Compound	Symmetry	Case	Method	Result
tetragonal ordered ScZr₀.₅Ti₀.₅Co₂	P4/mmm, No. 123	+3.6% biaxial strain in the (100) plane, other dimensions held	PBEsol	density of states within about 0.2 eV of the Fermi level 0.578 states/eV per atom; spin polarisation near the Fermi level 35.60 %; largest spin moment on one atom 0.819 μB; energy relative to the unstrained cell 35.11 meV/atom; mean in-plane stress, positive in tension 10.16 GPa
orthorhombic nickel monosilicide (NiSi)	Pmmn, No. 59	+1.12% shear strain between [001] and [010]	LDA	density of states within about 0.2 eV of the Fermi level 0.279 states/eV per atom; mean Fermi velocity 5.898 10⁵ m/s